ZnTe (zinc telluride), lithium replacing zinc, Δμi = 0 for all elements, relative to the elemental phases by HSE06 (remark: not checked against measurements) -> energy of defect formation with the Fermi level at the gap centre -0.69 eV, equilibrium charge state for a mid-gap Fermi level -1 e, defect formation energy ΔHD,q (q = -1, EF = EV) 0.47 eV
gallium aluminum nitride GaAl₇N₈ (space group Cm), beryllium replacing aluminum, ordered alloy, 4-fold N-coordinated 4b site, mean host bond length 1.89 Å, pure-element chemical potentials by rev-vdW-DF2 with HSE06 band edges (remark: not checked against measurements) -> energy of defect formation with the Fermi level at the gap centre 1.55 eV, equilibrium charge state for a mid-gap Fermi level -1 e
HfSiO₄ (hafnium(IV) silicate) (space group I4₁/amd), tantalum replacing hafnium, Δμi = 0 for all elements, relative to the elemental phases by rev-vdW-DF2 with HSE06 band edges (remark: not checked against measurements) -> energy of defect formation with the Fermi level at the gap centre 2.51 eV, equilibrium charge state for a mid-gap Fermi level 1 e
indium aluminum nitride InAl₇N₈ (space group Cm), ruthenium replacing indium, ordered alloy, chemical potentials referenced to the elemental phases by r²SCAN with HSE06 band edges (remark: not checked against measurements) -> energy of defect formation with the Fermi level at the gap centre 2.44 eV, equilibrium charge state for a mid-gap Fermi level 1 e
InN (indium mononitride), sodium interstitial defect, Δμi = 0 for all elements, relative to the elemental phases by rev-vdW-DF2 with HSE06 band edges (remark: an unsure finite-size correction; a lower state may be missing; not checked against measurements) -> energy of defect formation with the Fermi level at the gap centre 0.28 eV, equilibrium charge state for a mid-gap Fermi level 1 e
monoclinic gallium sesquioxide, silicon replacing gallium, Wyckoff letter i, multiplicity 4, first shell of 4 O, mean neighbour distance 1.85 Å, atoms exchanged with the pure elements by HSE06 (remark: not checked against measurements) -> energy of defect formation with the Fermi level at the gap centre -3.32 eV, equilibrium charge state for a mid-gap Fermi level 1 e, defect formation energy ΔHD,q (q = +1, EF = EV) -5.44 eV
bixbyite diindium trioxide, arsenic replacing indium, Wyckoff 8a site with 6 O neighbours, mean distance 2.18 Å, chemical potentials set to the elemental phases by r²SCAN with HSE06 band edges (remark: a lower state may be missing; not checked against measurements) -> energy of defect formation with the Fermi level at the gap centre 0.18 eV, equilibrium charge state for a mid-gap Fermi level 2 e
GeSi₃ (space group P-4m2), tungsten interstitial defect, ordered alloy, chemical potentials referenced to the elemental phases by HSE06 (remark: a lower state may be missing; a hybrid suits this metal reservoir poorly; not checked against measurements) -> energy of defect formation with the Fermi level at the gap centre 3.66 eV, equilibrium charge state for a mid-gap Fermi level 0.00 e, defect formation energy ΔHD,q (q = +1, EF = EV) 3.32 eV, defect formation energy ΔHD,q (q = 0, EF = EV) 3.66 eV
InP (indium monophosphide), tantalum interstitial defect, Δμi = 0 for all elements, relative to the elemental phases by HSE06 (remark: a lower state may be missing; a hybrid suits this metal reservoir poorly; not checked against measurements) -> energy of defect formation with the Fermi level at the gap centre 3.67 eV, equilibrium charge state for a mid-gap Fermi level 2 e, defect formation energy ΔHD,q (q = +4, EF = EV) 1.00 eV, defect formation energy ΔHD,q (q = +3, EF = EV) 1.62 eV, defect formation energy ΔHD,q (q = +2, EF = EV) 2.25 eV, defect formation energy ΔHD,q (q = +1, EF = EV) 3.56 eV
HfZrO₄ (hafnium zirconate) (space group P-1), boron replacing hafnium, ordered alloy, chemical potentials referenced to the elemental phases by rev-vdW-DF2 with HSE06 band edges (remark: not checked against measurements) -> energy of defect formation with the Fermi level at the gap centre 5.36 eV, equilibrium charge state for a mid-gap Fermi level -1 e
GaN (gallium mononitride), ruthenium replacing gallium, Δμi = 0 for all elements, relative to the elemental phases by r²SCAN with HSE06 band edges (remark: not checked against measurements) -> energy of defect formation with the Fermi level at the gap centre 3.82 eV, equilibrium charge state for a mid-gap Fermi level 1 e
zinc-blende GeSi, tantalum replacing silicon, Δμi = 0 for all elements, relative to the elemental phases by HSE06 (remark: a hybrid suits this metal reservoir poorly; not checked against measurements) -> energy of defect formation with the Fermi level at the gap centre 3.74 eV, equilibrium charge state for a mid-gap Fermi level 0.00 e, defect formation energy ΔHD,q (q = +1, EF = EV) 3.33 eV, defect formation energy ΔHD,q (q = 0, EF = EV) 3.74 eV, defect formation energy ΔHD,q (q = -1, EF = EV) 4.50 eV